compound & space group & system & theory & remark & atomic spin population (Voronoi partitioning) [electrons] \\
\hline
diamond cubic Si & Fd-3m & Tl on Si's site, charge 0, spin 1/2, about C3v symmetry, nucleus: Si with 4 Si at 2.35 to 2.36 Å, 7.89 Å from the atom with the most spin, mean of 3 alike & r2SCAN on HSE06 geometries & probably depends on the cell's size & 0.010 \\
4H-SiC & P63mc & Ti on Si's site next to a vacancy of Si, 4H polytype, charge -2, spin 1, on the hexagonal site of Si and the quasi-cubic site of Si, about Cs symmetry, nucleus: Si with 4 C at 1.83 to 1.91 Å, 1.83 Å from the atom with the most spin, mean of 2 alike, the 3rd highest in isotropic coupling's size of 3 such & PBEsol on HSE06 geometries & - & 0.015 \\